DFT results

With PET-OMat-S (machine-learned potential), we obtain for the (100) surface of Ca3Ag2Zn (space group Cmmm) (7.7 Å film) a surface energy γ of 0.52 J/m2.

Calculations on the (11-20) face of rhombohedral NiCuF6 (space group No. 148) (9.7 Å thick) with vdW-DF-cx (remark: doubtful: it includes the strain energy of another functional's geometry) yield a surface energy γ of 0.89 J/m2.